Task: estimate the DFT (r2SCAN) result for V6CuAl5 [No. 71].
Answer: elastic constant C44 153 GPa, elastic constant C55 119 GPa and elastic constant C66 87.5 GPa

Q: What does DFT (r2SCAN) give for Sc4GaC2S [No. 187]?
A: The elastic constant C11 is 223 GPa, the elastic constant C12 is 63.5 GPa, the elastic constant C13 is 43.5 GPa, the elastic constant C33 is 216 GPa and the elastic constant C44 is 55.3 GPa.

Task: estimate the r2SCAN+rVV10 result for La4Ir2Au [No. 166].
Answer: elastic constant C11 82.0 GPa, elastic constant C12 32.5 GPa, elastic constant C13 25.9 GPa, elastic constant C33 38.8 GPa, elastic constant C44 12.7 GPa and elastic constant C14 6.5 GPa

Task: estimate the DFT (r2SCAN) result for Mn4Co8GaSi3 [No. 166].
Answer: elastic constant C11 420 GPa, elastic constant C12 148 GPa, elastic constant C13 115 GPa, elastic constant C33 445 GPa, elastic constant C44 108 GPa and elastic constant C14 41.0 GPa

Task: estimate the r2SCAN+U result for molybdenum ferrite [No. 12].
Answer: elastic constant C44 57.0 GPa, elastic constant C55 54.8 GPa, elastic constant C66 56.1 GPa, elastic constant C15 4.8 GPa, elastic constant C25 0.3 GPa and elastic constant C35 3.8 GPa

Q: What does DFT (r2SCAN) give for Sr3SbO6 [R-3]?
A: The elastic constant C11 is 144 GPa, the elastic constant C12 is 68.6 GPa, the elastic constant C13 is 72.3 GPa, the elastic constant C33 is 117 GPa, the elastic constant C44 is 27.2 GPa and the elastic constant C14 is 0.3 GPa.

Q: What does r2SCAN+U give for BaVO3 [No. 20]?
A: The elastic constant C44 is 72.2 GPa, the elastic constant C55 is 67.7 GPa and the elastic constant C66 is 81.1 GPa.

Q: What does DFT (r2SCAN) give for CaYNi2Ge4 [No. 38]?
A: The elastic constant C44 is 43.3 GPa, the elastic constant C55 is 63.1 GPa and the elastic constant C66 is 46.6 GPa.

Task: estimate the DFT (r2SCAN) result for MgGa4 [No. 74].
Answer: elastic constant C44 13.3 GPa, elastic constant C55 22.9 GPa and elastic constant C66 5.2 GPa

Q: What does r2SCAN+rVV10 give for C6H6N4S2 [No. 14]?
A: The elastic constant C11 is 27.1 GPa, the elastic constant C12 is 12.5 GPa, the elastic constant C13 is 14.5 GPa, the elastic constant C22 is 25.1 GPa, the elastic constant C23 is 19.8 GPa and the elastic constant C33 is 32.1 GPa.

Task: estimate the r2SCAN+U result for RbCrP2O7 [No. 14].
Answer: elastic constant C11 103 GPa, elastic constant C12 42.9 GPa, elastic constant C13 29.8 GPa, elastic constant C22 136 GPa, elastic constant C23 28.2 GPa and elastic constant C33 173 GPa

Task: estimate the r2SCAN+rVV10 result for La2Fe2I [P63/mmc].
Answer: elastic constant C11 90.7 GPa, elastic constant C12 35.3 GPa, elastic constant C13 26.3 GPa, elastic constant C33 92.4 GPa and elastic constant C44 25.0 GPa

Task: estimate the DFT (r2SCAN) result for Pd4Pt2Cu3 [No. 12].
Answer: elastic constant C46 12.1 GPa

Task: estimate the DFT (r2SCAN) result for LaGa2Al2 [No. 129].
Answer: elastic constant C11 96.2 GPa, elastic constant C12 51.9 GPa, elastic constant C13 67.1 GPa, elastic constant C33 107 GPa, elastic constant C44 46.9 GPa and elastic constant C66 42.8 GPa

Q: What does DFT (r2SCAN) give for Mn2RuAl [F-43m]?
A: The elastic constant C11 is 194 GPa, the elastic constant C12 is 124 GPa and the elastic constant C44 is 135 GPa.

Q: What does DFT (r2SCAN) give for La2TiPt4Ge3 [P-4m2]?
A: The elastic constant C11 is 202 GPa, the elastic constant C12 is 72.1 GPa, the elastic constant C13 is 125 GPa, the elastic constant C33 is 164 GPa, the elastic constant C44 is 44.4 GPa and the elastic constant C66 is 22.6 GPa.

Q: What does r2SCAN+U give for manganese(II) chromite [No. 227]?
A: The elastic constant C11 is 252 GPa, the elastic constant C12 is 155 GPa and the elastic constant C44 is 90.9 GPa.

Q: What does r2SCAN+U give for CaCu3Mn3RuO12 [No. 148]?
A: The elastic constant C15 is 3.3 GPa.

Task: estimate the DFT (r2SCAN) result for Ag2CoV2S6 [No. 12].
Answer: elastic constant C46 -8.8 GPa

Q: What does DFT (r2SCAN) give for GdY3O6 [C2]?
A: The elastic constant C44 is 72.2 GPa, the elastic constant C55 is 53.5 GPa, the elastic constant C66 is 72.3 GPa, the elastic constant C15 is 0.3 GPa, the elastic constant C25 is 0.1 GPa and the elastic constant C35 is 0.4 GPa.

Q: What does DFT (r2SCAN) give for ZrMnIr [No. 74]?
A: The elastic constant C44 is 112 GPa, the elastic constant C55 is 109 GPa and the elastic constant C66 is 82.5 GPa.

Task: estimate the DFT (r2SCAN) result for AgCdVO4 [No. 62].
Answer: elastic constant C11 147 GPa, elastic constant C12 81.5 GPa, elastic constant C13 84.0 GPa, elastic constant C22 154 GPa, elastic constant C23 82.3 GPa and elastic constant C33 145 GPa

Q: What does r2SCAN+rVV10 give for Ba5P8 [No. 12]?
A: The elastic constant C11 is 73.4 GPa, the elastic constant C12 is 28.4 GPa, the elastic constant C13 is 28.0 GPa, the elastic constant C22 is 77.7 GPa, the elastic constant C23 is 25.4 GPa and the elastic constant C33 is 74.2 GPa.

Task: estimate the DFT (r2SCAN) result for Dy2AuAl6Si4 [No. 166].
Answer: elastic constant C11 165 GPa, elastic constant C12 62.0 GPa, elastic constant C13 53.5 GPa, elastic constant C33 156 GPa, elastic constant C44 56.2 GPa and elastic constant C14 13.8 GPa